* Si(100)-(2×1) surface with one NH$_{2}$ and one H per dimer and all NH$_{2}$ groups aligned on one side of the row, butanethiol adsorbed, 1.18 nm² cell: transition-state theory on rev-vdW-DF2//r2SCAN+rVV10 (remark: not checked against measurements) Arrhenius activation energy of molecular desorption (250 °C) 0.42 eV, log10 of the rate constant of molecular desorption in s⁻¹ (150 °C) 11.5, log10 of the rate constant of molecular desorption in s⁻¹ (250 °C) 12.5
* (2×1)-reconstructed Ge(100) surface with each dimer atom capped by a single H, etch step (*Ge)2(*GeH)GeH + HF(g) → (*Ge)(*GeH)GeHF + *GeH (HF breaking the Ge-Ge back bond), 1.28 nm² cell: HSE06-D3(BJ)//r2SCAN+rVV10 with a ωB97M-V cluster correction (remark: not checked against measurements) adsorption energy before reaction (negative if bound) -0.20 eV, reaction energy (from the separated reactants to the product) 0.40 eV